Computed values

cubic perovskite BaNbO3 (space group Pm-3m), -2% biaxial strain in the (001) plane
functional: GGA-PBEsol
D(E) averaged from about 0.2 eV below to about 0.2 eV above E<sub>F</sub>: 0.234 states/eV per atom
E<sub>strained</sub> − E<sub>unstrained</sub>: 14.55 meV/atom
average in-plane normal stress (+ tensile, − compressive): -8.861 GPa

Ag<sub>3</sub>In<sub>2</sub>Sn (space group #123), +0.75% axial strain in the [100] direction
functional: GGA-PBEsol
D(E) averaged from about 0.2 eV below to about 0.2 eV above E<sub>F</sub>: 0.378 states/eV per atom
E<sub>strained</sub> − E<sub>unstrained</sub>: 0.066 meV/atom
stress along the uniaxial loading direction (positive for tension): 0.345 GPa

D023 HfAl3 (space group I4/mmm)
functional: vdW-DF-cx
D(E) averaged from about 0.2 eV below to about 0.2 eV above E<sub>F</sub>: 0.287 states/eV per atom

SnSSe (space group P63mc), on the lattice of MoSSe
functional: PBE+D3(BJ)
remark: doubtful
D(E) averaged from about 0.2 eV below to about 0.2 eV above E<sub>F</sub>: 0.525 states/eV per atom

simple cubic antimony, at a pressure of 6 GPa
functional: GGA-PBEsol
D(E) averaged from about 0.2 eV below to about 0.2 eV above E<sub>F</sub>: 0.452 states/eV per atom
average v<sub>F</sub>: 16.30 10⁵ m/s

PdNi<sub>2</sub> (space group #194), at a pressure of 2.5 GPa
functional: GGA-PBEsol
D(E) averaged from about 0.2 eV below to about 0.2 eV above E<sub>F</sub>: 1.981 states/eV per atom
spin polarization near the Fermi level: -70.66 %
largest on-site spin moment: 0.655 μ_B

NiCuZn<sub>2</sub> (space group #47)
functional: vdW-DF-cx
D(E) averaged from about 0.2 eV below to about 0.2 eV above E<sub>F</sub>: 0.384 states/eV per atom
average v<sub>F</sub>: 6.844 10⁵ m/s
Voigt–Reuss–Hill shear modulus: 39.30 GPa
Hill Young's modulus E<sub>H</sub>: 108.5 GPa
ν<sub>VRH</sub>: 0.380
longitudinal sound velocity v<sub>l</sub> (polycrystalline): 4.817 km s⁻¹

TiZrNTe<sub>2</sub>, isolated sheet, strained +1.5% along both in-plane axes
functional: GGA-PBE
D(E) averaged from about 0.2 eV below to about 0.2 eV above E<sub>F</sub>: 0.391 states/eV per atom
E<sub>strained</sub> − E<sub>unstrained</sub>: 6.127 meV/atom
avg. in-plane σ<sub>2D</sub> (tension > 0): 2.926 N/m

Zr2Al (space group I4/mcm), -0.5% biaxial strain in the (001) plane
functional: WC
D(E) averaged from about 0.2 eV below to about 0.2 eV above E<sub>F</sub>: 1.107 states/eV per atom

B2 CoAl (space group Pm-3m)
functional: GGA-PBEsol
D(E) averaged from about 0.2 eV below to about 0.2 eV above E<sub>F</sub>: 0.417 states/eV per atom
average v<sub>F</sub>: 3.268 10⁵ m/s
Voigt–Reuss–Hill shear modulus: 118.6 GPa
Hill Young's modulus E<sub>H</sub>: 295.6 GPa
elastic stiffness constant C<sub>11</sub>: 303.2 GPa
elastic stiffness constant C<sub>12</sub>: 139.5 GPa
experiment: Young's modulus 294 GPa (B2)

AuSbTe<sub>2</sub> (space group #156)
functional: revPBE
D(E) averaged from about 0.2 eV below to about 0.2 eV above E<sub>F</sub>: 0.304 states/eV per atom

Co4GeSi (space group P-6m2), at 2.5 GPa
functional: GGA-PBE
D(E) averaged from about 0.2 eV below to about 0.2 eV above E<sub>F</sub>: 0.952 states/eV per atom